crystal & space group & method & result \\
\hline
Li5Cu3O6 & P1 & r2SCAN meta-GGA & total magnetic moment per atom 0.0 μ_B/atom \\
CuSb$_2$ & Pnnm & r2SCAN meta-GGA & absolute value of the nuclear quadrupole coupling constant of antimony 97.0 MHz; highest Sb NQR frequency 27.5 MHz \\
LuCu$_6$O$_8$I & Fm$\bar{3}$m & HSE06 hybrid DFT & calculated band gap in one spin channel 2.67 eV \\
CaMnF$_6$ & R$\bar{3}$ & r²SCAN+U & elastic modulus c$_{11}$ 34.1 GPa; elastic modulus c$_{12}$ -8.5 GPa; elastic modulus c$_{13}$ 15.1 GPa; elastic modulus c$_{33}$ 53.9 GPa; elastic modulus c$_{44}$ 34.6 GPa; elastic modulus c$_{14}$ -16.6 GPa \\